Computed values

formula & space group & system & method & remark & result \\
\hline
cotunnite-type MnF$_{2}$ & - & (001) slab, d$_{slab}$ = 3.4 Å & PBEsol+DMFT & not the ground state & largest lasting magnetic moment of any d shell in the paramagnetic regime 4.923 Bohr magnetons; max. instantaneous d moment 4.930 Bohr magnetons \\
HfTe & #187 & (11$\bar{2}$0) slab, d$_{slab}$ = 5.5 Å & LDA & doubtful: it includes the strain energy of another functional's geometry & surface energy σ 1.11 J/m² \\
Ir$_{2}$MnTe$_{6}$ & - & (010) film, film thickness ~8 Å, plane indexed on the ordered lattice & LDA & - & work function 4.84 eV \\
Si$_{2}$PN & #10 & - & LDA & - & calculated band gap 0.00 eV \\
Ni3CuSn3 & Cm & (010) surface, 10.1 Å film & LDA & - & work function 4.76 eV \\
MoPt$_{2}$ & #71 & (001) slab, d$_{slab}$ = 12.4 Å & PBEsol & - & surface energy σ 2.67 J/m² \\
wurtz-stannite MgCu$_{2}$SiSe$_{4}$ & - & - & HSE06 & - & calculated largest gap near E$_{F}$ 2.115 eV; calculated HOMO-LUMO gap 2.115 eV \\
GaAlBAs3 & Cm & - & HSE06 & - & calculated largest gap near E$_{F}$ 1.378 eV; calculated HOMO-LUMO gap 1.378 eV \\
Sc$_{2}$Fe$_{3}$Si & #194 & $\mathrm{As_{Si}}$ center, 1 in every 6 substituted & r2SCAN+rVV10 & - & density of states N(E) averaged over approximately E$_{F}$ ± 0.4 eV 0.687 states/eV per atom; spin polarization near the Fermi level -37.91 %; M$_{tot}$ per cell 30.92 Bohr magnetons; maximum spin magnetic moment on a single atom 2.380 Bohr magnetons \\
CuSbSe & #62 & neutral $\mathrm{V_{Cu}}$ center, supercell of 24 atoms & HSE06 & - & calculated largest gap near E$_{F}$ 0.465 eV; calculated HOMO-LUMO gap 0.000 eV \\
Nb$_{3}$MoRu & #15 & $\mathrm{W_{Mo}}$ center, 1 in every 6 substituted & HSE06 & - & substitutional energy 0.38 eV \\
Ti$_{3}$RuPd$_{4}$ & #123 & (110) slab, d$_{slab}$ = 4.5 Å & HSE06 & - & calculated band gap 0.00 eV \\
ordered Mg$_{0.4}$Cd$_{0.6}$Se$_{0.4}$Te$_{0.6}$ & #44 & (100) slab, d$_{slab}$ = 6.7 Å & r2SCAN+rVV10 & doubtful: the cells may differ in a second way, such as a distortion that only some of them made, so their differences needn't come from the stated change & E$_{vac}$ − E$_{VBM}$ 5.62 eV \\
Mn2FeSn & F-43m & (110) surface, 4.2 Å film & LDA & - & net magnetization 2.65 μB per atom \\
Sc$_{2}$Ni$_{4}$Pt$_{4}$ZnAu & #25 & - & PBEsol & - & density of states N(E) averaged over approximately E$_{F}$ ± 0.4 eV 0.732 states/eV per atom; alloy formation enthalpy from the Imm2 parent compounds ScNi$_{2}$Pt$_{2}$Au and ScNi$_{2}$Pt$_{2}$Zn -6.989 meV atom⁻¹ \\
Fe$_{3}$Ga & #223 & $\mathrm{Si_{Ga}}$ center, 1 in every 8 substituted & r²SCAN & - & density of states N(E) averaged over approximately E$_{F}$ ± 0.4 eV 0.507 states/eV per atom; spin polarization near the Fermi level -21.95 %; M$_{tot}$ per cell 58.28 Bohr magnetons; maximum spin magnetic moment on a single atom 2.570 Bohr magnetons \\
LaVO4 & I41/a & (001) surface, 8.9 Å film & PBEsol & - & electron affinity χ 3.92 eV \\
VGaO$_{2}$ & - & (11-20) film, ≈8-Å-thick layer with the outermost Ga substituted by In, indices in the ordered crystal's lattice basis & PBEsol & - & net magnetization 0.03 μB per atom \\
C$_{3}$N$_{2}$H$_{4}$I & #12 & sheet, thickness 1 layer & HSE06+D3 & - & cleaving energy 0.22 J/m² \\
HfNbCS & #187 & $\mathrm{Ti_{Nb}}$ center, 1 in every 8 substituted & r2SCAN+SOC & - & density of states N(E) averaged over approximately E$_{F}$ ± 0.4 eV 0.333 states/eV per atom \\
Y$_{4}$Al$_{2}$O & #139 & (100) slab, d$_{slab}$ = 4.5 Å & r2SCAN+rVV10 & - & surface energy σ 1.23 J/m² \\
MgPd$_{7}$As$_{2}$Te$_{2}$ & #139 & $\mathrm{Se_{Te}}$ center, 1 in every 4 substituted & N12 & - & density of states N(E) averaged over approximately E$_{F}$ ± 0.4 eV 0.420 states/eV per atom \\
Ti$_{2}$NbCN$_{2}$ & #107 & (110) slab, d$_{slab}$ = 4.3 Å & r²SCAN & - & density of states N(E) averaged over approximately E$_{F}$ ± 0.2 eV 0.377 states/eV per atom \\
MnNi$_{4}$Si$_{2}$Ge$_{4}$ & #121 & - & PBEsol & - & net magnetization 0.36 μB per atom \\